Calculated properties

formula; functional; result
substitutional P on Si site 16, coordinated by 3 Ti, 1 Ge and 4 Si, in the amorphous layer at the Ti0.50(Si,Ge)0.50/Si0.5Ge0.5 interface (wide sample 10); a tunnelling model on r2SCAN (VASP, relaxed); log₁₀(ρ_c in Ω·cm²) -8.92
insertion reaction of SnI2 with the H3Sn–OH σ bond; CCSD(T) (PySCF, jul-cc-pV(D+d)Z); "binding energy E_b of the complex 85.39 kJ mol⁻¹; barrier to insertion 18.01 kJ mol⁻¹; ΔE_r -40.94 kJ mol⁻¹"
O2 on Al(111) precovered with 1/2 ML O; PET-MAD (a learned potential); "O2 dissociation barrier 0.00 eV; E_ads(O2, dissociative) -12.1 eV"
P-doped a-Ti0.50Ge0.50/Ge contact (sample 1, dopant on Ge site 2 in plane 2, with 4 Ge neighbors); HSE06 + spin-orbit coupling; "energy change on segregation from the bulk -0.609 eV; electron barrier height shift -0.283 eV"